Simulation summary

* N-doped amorphous Ga-Zn-O (one N_O, Ga:Zn = 1:2), O site, original bond lengths 1.87 Å (Ga) and 1.99, 2.20, 2.21 Å (Zn), Fermi energy at the CBM, relative to ½N$_{2}$ and ½O$_{2}$: DD-PBE0 (remark: a learned potential made the glass; not checked against measurements, and a related check on crystals missed; one site in one model) ΔE$_{f}$ (charge +1) 6.57 eV, ΔE$_{f}$ (charge -1) 2.67 eV
* a stack of α-In2Se3 (fourfold side down), α-In2Se3 (fourfold side up) and α-In2Se3 (fourfold side down) (bottom to top) in AbBcA CbAaC BcCaB stacking, sites lettered from the bottom, anions in capitals: optB86b-vdW (remark: not checked against measurements) valence-band maximum (VBM) vs. vacuum above the slab -6.392 eV, E$_{CBM}$ − E$_{vac}$ (top side) -6.007 eV
* amorphous Ta2N, melt-quenched: LDA on PBEsol geometries (remark: a learned potential made the glass) electronic density of states at the Fermi energy 0.46 states/(eV atom), energy above the P-3m1 crystal 0.296 eV/atom
* V$_{3}$B$_{2}$ (P4/mbm, no. 127): rev-vdW-DF2 (remark: not checked against measurements) heat of formation -0.74 eV atom⁻¹ [observed: formation enthalpy = -303.76 kJ/mol (298 K)]
* 3-layer stack of MoSi2N4 in AbBcBbA CaAbAaC AbBcBbA stacking, stacking sequence read from the bottom up, capital letters denote anions: r²SCAN+rVV10 (remark: not checked against measurements) per-interface interlayer cohesive energy 26.75 meV/Å², electrostatic potential offset between vacuum plateaus (top minus bottom) 0.0 mV, out-of-plane polarization P_2D (positive upward) 0.000 pC/m
* α-cristobalite SiO$_{2}$(101) slab with 4.9 single Si–OH groups per square nanometer of surface, reaction O-SiHCl2* + NH2 → O-SiCl2* + NH3 (hydrogen abstraction by a radical; following O-H* + SiHCl3 → O-SiHCl2* + HCl; the grafted Si is bonded to one O of the surface), 1.63 nm² supercell: HSE06-D3(BJ)//r²SCAN+rVV10 with a CCSD(T) cluster correction (remark: not checked against measurements; depends by tenths of an eV on whether the radical is hydrogen-bonded; depends on whether the radical takes a hydrogen bond) activation energy E$_{a}$ measured from the adsorbed state 0.27 eV, energy of the activated complex with the isolated reactants taken as zero 0.24 eV, reverse barrier from the adsorbed products 0.92 eV, overall energy barrier including desorption (largest rise from any state to a subsequent one) 0.27 eV
* the gas-phase dissociation TeH(NCO) → Te(NCO) + H: PBE0-D3(BJ)//ωB97X-D3(BJ) (remark: not checked against measurements) bond dissociation energy (BDE) at 0 K 2.50 eV
* cubic InAs (F$\bar{4}$3m, no. 216), point defect $\mathrm{Cu_{i}}$, 1E20 defects/cc, defect charge +1, free-carrier scattering off: HSE06 (partly with r²SCAN force constants) + T-matrix and Boltzmann transport (remark: the same calculation in r2SCAN missed its lab check on dopants that give free carriers; the defect's scattering is probably a little low; rough, as an atom is too loosely held to be harmonic) mean phonon-defect scattering rate τ⁻¹ at a frequency of 0.5 THz 8.3 ns⁻¹, mean phonon-defect scattering rate τ⁻¹ at a frequency of 1 THz 2.3 ns⁻¹, mean phonon-defect scattering rate τ⁻¹ at a frequency of 1.5 THz 37 ns⁻¹, mean phonon-defect scattering rate τ⁻¹ at a frequency of 2 THz 37 ns⁻¹